Calculated properties

crystal & system & method & remark & result \\
\hline
Al(Me-amd) adsorbed on Rh(111) & Me-amd: N,N'-dimethylacetamidinate & rev-vdW-DF2 & - & q_Bader(ads) 1.27 e; work function change upon adsorption at one adsorbate per 1.01 nm² -1.60 eV; highest harmonic vibrational frequency of the adsorbate 3053 cm-1 \\
CHNCH adsorbed on IrAl(110) exposing both Al and Ir atoms & - & rev-vdW-DF2 & - & q_Bader(ads) -0.35 e; work function change upon adsorption at one adsorbate per 1.02 nm² 0.03 eV; highest harmonic vibrational frequency of the adsorbate 2989 cm-1 \\
NH2 adsorbate on the clean (100) surface of copper & coverage 0.99 per nm², intact & r2SCAN+rVV10 & - & total Bader charge summed over the adsorbate atoms, net of nuclear charge -0.45 e; change in work function on adsorption (ΔΦ) -0.31 eV; absolute value of the Hirshfeld magnetic moment on the adsorbate 0.00 μB \\
Ru(C2H4)Cl3 adspecies on the Al termination of RuAl(100) & - & rev-vdW-DF2 & the program warned about an electronic state & q_Bader(ads) -2.64 e; work function change upon adsorption at one adsorbate per 1.07 nm² 1.15 eV; highest harmonic vibrational frequency of the adsorbate 3087 cm-1 \\
SiMe3Cl adsorbed on bare α-quartz SiO2(0001), closed by siloxane bridges & coverage 0.70 per nm², intact & r2SCAN+rVV10 & - & total Bader charge summed over the adsorbate atoms, net of nuclear charge 0.01 e; vacuum energy level shift on adsorption -0.18 eV \\
NH3 adsorbed on bare tetragonal SrTiO3(001) with TiO2 termination & coverage 0.83 per nm², intact & r2SCAN+rVV10 & the real surface's reconstruction is left out & total Bader charge summed over the adsorbate atoms, net of nuclear charge 0.10 e; vacuum energy level shift on adsorption -0.78 eV \\
CH3C(O)2CHC(CH2)O* on Ru(10-15) & - & rev-vdW-DF2 & - & q_Bader(ads) -1.62 e; work function change upon adsorption at one adsorbate per 1.35 nm² -0.25 eV; highest harmonic vibrational frequency of the adsorbate 3089 cm-1 \\
TiH(NH) adsorbed on TiN(100) exposing both N and Ti atoms & - & rev-vdW-DF2 & - & q_Bader(ads) -0.32 e; work function change upon adsorption at one adsorbate per 1.07 nm² 0.27 eV; highest harmonic vibrational frequency of the adsorbate 3423 cm-1 \\
HCOOH adsorbed on Mo(110) precovered with 6.2 O per nm² & 1.12 nm² cell & rev-vdW-DF2 & the layer rearranges into a higher form than its reference, and a lower one may exist & q_Bader(ads) -0.85 e; ΔΦ_ads -0.26 eV; highest harmonic vibrational frequency of the adsorbate 3215 cm-1 \\
ZrCp(NMe2)3 adsorbed on Si(100)-(2×1), with one H on each dimer atom & coverage 0.85 per nm², intact & r2SCAN+rVV10 & - & total Bader charge summed over the adsorbate atoms, net of nuclear charge 0.01 e; vacuum energy level shift on adsorption -0.23 eV \\
Ir(C2H4)Cp adsorbed on Ir(111) & - & rev-vdW-DF2 & - & q_Bader(ads) -0.06 e; work function change upon adsorption at one adsorbate per 1.03 nm² -1.33 eV; highest harmonic vibrational frequency of the adsorbate 3094 cm-1 \\
Mo(CO)* on the Si-terminated hexagonal MoSi2(10-11) surface & - & rev-vdW-DF2 & - & q_Bader(ads) 0.07 e; work function change upon adsorption at one adsorbate per 1.07 nm² -0.02 eV; highest harmonic vibrational frequency of the adsorbate 1928 cm-1 \\
CH3CC adsorbed on CoAl(110) exposing both Al and Co atoms & - & rev-vdW-DF2 & - & q_Bader(ads) -0.96 e; work function change upon adsorption at one adsorbate per 0.91 nm² -0.51 eV; highest harmonic vibrational frequency of the adsorbate 3000 cm-1 \\
adsorbed OH on a bare β-Ga2O3 (010) surface & coverage 0.73 per nm², intact & r2SCAN+rVV10 & the gap nearly closes, so it's sensitive to the cell and method; the surface is metastable, as it has a lower form & total Bader charge summed over the adsorbate atoms, net of nuclear charge -0.62 e; vacuum energy level shift on adsorption 0.06 eV; absolute value of the Hirshfeld magnetic moment on the adsorbate 0.00 μB \\
adsorbed TiCl4 on amorphous Al2O3 at an OH coverage of 7.2 groups per nm² & coverage 0.90 per nm², intact & r2SCAN+rVV10 & one small patch, and a learned potential made the glass; the surface is metastable, as it has a lower form & total Bader charge summed over the adsorbate atoms, net of nuclear charge -0.14 e; vacuum energy level shift on adsorption 0.72 eV \\
HBr-adsorbed hydroxylated m-HfO2 (-111) surface, 2.3 bridging and 2.3 terminal OH groups/nm² & coverage 0.76 per nm², intact & r2SCAN+rVV10 & at best metastable, as a reacted form is lower in r2SCAN+rVV10 & total Bader charge summed over the adsorbate atoms, net of nuclear charge -0.03 e; vacuum energy level shift on adsorption 0.14 eV \\
Ni(CH3N(CH2)CH2CH(CH3)O)(dmap) adsorbed on Ni-terminated δ-Ni2Si(100) (axes b < a < c) & dmap: 1-dimethylamino-2-propoxide & rev-vdW-DF2 & - & q_Bader(ads) -1.35 e; work function change upon adsorption at one adsorbate per 1.57 nm² -1.61 eV; highest harmonic vibrational frequency of the adsorbate 3059 cm-1 \\
H2 on Al/Ni-terminated NiAl(110) with 7.5 preadsorbed Al(CH3) per nm² & 0.94 nm² cell & rev-vdW-DF2 & - & q_Bader(ads) 0.00 e; ΔΦ_ads 0.00 eV; highest harmonic vibrational frequency of the adsorbate 4282 cm-1 \\
benzene adsorbed on hydroxylated anatase TiO2(001), with 4.7 terminal OH per nm² & coverage 0.78 per nm², intact & r2SCAN+rVV10 & the real surface's reconstruction is left out & total Bader charge summed over the adsorbate atoms, net of nuclear charge 0.05 e; vacuum energy level shift on adsorption -0.19 eV \\
Mo(PF3)5 adspecies on the Si termination of Mo3Si(110) & - & rev-vdW-DF2 & a ligand is bound by another atom than usual & q_Bader(ads) -0.60 e; work function change upon adsorption at one adsorbate per 2.03 nm² 0.54 eV; highest harmonic vibrational frequency of the adsorbate 868 cm-1 \\
AlCl4 adspecies on the Al termination of Al3Ti(110) & - & rev-vdW-DF2 & some starts fell apart, so it may be short-lived & q_Bader(ads) -2.08 e; work function change upon adsorption at one adsorbate per 1.4 nm² 0.50 eV; highest harmonic vibrational frequency of the adsorbate 290 cm-1 \\
SiBr2Cl on a C54 TiSi2(131) surface terminated by both Si and Ti atoms (indexed with a < b < c) & - & rev-vdW-DF2 & - & q_Bader(ads) -0.80 e; work function change upon adsorption at one adsorbate per 1.11 nm² 0.49 eV; highest harmonic vibrational frequency of the adsorbate 492 cm-1 \\
Si(OEt)4 adsorbed on bare rutile SnO2(110) & coverage 0.78 per nm², intact & r2SCAN+rVV10 & at best metastable, as a reacted form is lower in r2SCAN+rVV10 & total Bader charge summed over the adsorbate atoms, net of nuclear charge 0.13 e; vacuum energy level shift on adsorption -1.26 eV \\
Si(CH3)2* on W(110) & - & rev-vdW-DF2 & - & q_Bader(ads) -0.19 e; work function change upon adsorption at one adsorbate per 1.14 nm² -0.48 eV; highest harmonic vibrational frequency of the adsorbate 3021 cm-1 \\